Calculated properties

IrAl (#221), I_i diffusion by r²SCAN+rVV10 on rescaled r²SCAN geometries (remark: not checked against measurements; the real crystal is probably full of vacancies, unlike this ideal one; the small cell strains the interstitial, raising its energy; the small cell strains the saddle, raising its energy) → migration energy for three-dimensional diffusion excluding zero-point energy 1.26 eV, ZPE-corrected 3D migration barrier (ZPE from r2SCAN) 1.25 eV
HfB2 (#191), Cl_i diffusion by RPBE on rescaled r²SCAN geometries (remark: not checked against measurements) → migration energy for three-dimensional diffusion excluding zero-point energy 1.05 eV, ZPE-corrected 3D migration barrier (ZPE from r2SCAN) 1.02 eV
Al (#225), S_i diffusion by PBEsol on rescaled r²SCAN geometries (remark: not checked against measurements; the barrier differs much at the rougher settings that chose the path) → migration energy for three-dimensional diffusion excluding zero-point energy 0.39 eV, ZPE-corrected 3D migration barrier (ZPE from r2SCAN) 0.36 eV
Os (P63/mmc), F migration by the interstitial mechanism by RPBE on rescaled r²SCAN geometries (remark: not checked against measurements; reaching this path from the most stable site may cost more) → migration energy for three-dimensional diffusion excluding zero-point energy 1.22 eV, ZPE-corrected 3D migration barrier (ZPE from r2SCAN) 1.19 eV